Computed values

monoclinic In2H2O2SeS [Pm, monoclinic] was studied in MACE-MPA-0 (machine-learned potential), where its S-wave velocity of the polycrystalline material equals 1.545 km/s and its Debye temperature from elastic constants equals 201.7 K.
tetragonal ordered GaAs0.2Sb0.8 [I-4m2, tetragonal] was studied in r²SCAN, where its S-wave velocity of the polycrystalline material equals 2.558 km/s and its Debye temperature from elastic constants equals 279.6 K.
monoclinic ordered Zn0.5Cd0.5Se0.25Te0.75 [C2, monoclinic] was studied in PBEsol, where its S-wave velocity of the polycrystalline material equals 1.812 km/s and its Debye temperature from elastic constants equals 196.1 K.
orthorhombic ordered Sr2Sb0.5As0.5 [Cmcm, orthorhombic] was studied in PBEsol, where its S-wave velocity of the polycrystalline material equals 2.221 km/s and its Debye temperature from elastic constants equals 225.9 K.
Ca2LaTaO6 [P21/c] was studied in PBEsol, where its S-wave velocity of the polycrystalline material equals 3.220 km/s and its Debye temperature from elastic constants equals 446.9 K.
Within PET-OMat-S (machine-learned potential), orthorhombic Ta4Nb4MnFe [Cmmm, orthorhombic] is found to have a S-wave velocity of the polycrystalline material of 1.924 km/s and a Debye temperature from elastic constants of 253.5 K.
Y3Sc2GaN6 [C2/m] was studied in PBEsol, where its S-wave velocity of the polycrystalline material equals 4.381 km/s and its Debye temperature from elastic constants equals 622.9 K.
tetragonal MnNi5 [P4/mmm, tetragonal] was studied in PBEsol (remark: not the ground state), where its S-wave velocity of the polycrystalline material equals 3.513 km/s and its Debye temperature from elastic constants equals 533.5 K.
Within HISS, orthorhombic ordered Na2AuP0.5As0.5 [Amm2, orthorhombic] is found to have a S-wave velocity of the polycrystalline material of 1.692 km/s and a Debye temperature from elastic constants of 199.8 K.
Within PBEsol, rhombohedral ordered In0.4Al0.6P0.8Sb0.2 [R3m, rhombohedral] is found to have a S-wave velocity of the polycrystalline material of 3.044 km/s and a Debye temperature from elastic constants of 350.1 K.
Within r²SCAN, PbGeSi2O8 [Immm] is found to have a S-wave velocity of the polycrystalline material of 4.244 km/s and a Debye temperature from elastic constants of 661.8 K.
triclinic ordered Hf0.25Ti0.75Se2 [P1, triclinic] was studied in PBEsol, where its S-wave velocity of the polycrystalline material equals 2.196 km/s and its Debye temperature from elastic constants equals 265.6 K.
tetragonal LaTi2InC [P4/mmm, tetragonal] was studied in PBEsol, where its S-wave velocity of the polycrystalline material equals 2.913 km/s and its Debye temperature from elastic constants equals 361.2 K.
Within PBEsol, tetragonal ordered Sr1.5Ca0.5SO [P4/mmm, tetragonal] is found to have a S-wave velocity of the polycrystalline material of 3.382 km/s and a Debye temperature from elastic constants of 400.6 K.
triclinic ordered TaAs0.75P1.25 [P1, triclinic] was studied in PBEsol, where its S-wave velocity of the polycrystalline material equals 3.496 km/s and its Debye temperature from elastic constants equals 453.4 K.
tetragonal ordered MnCo2In1.5Ga1.5 [I4/mmm, tetragonal] was studied in SevenNet-l3i5 (machine-learned potential), where its S-wave velocity of the polycrystalline material equals 1.524 km/s and its Debye temperature from elastic constants equals 210.4 K.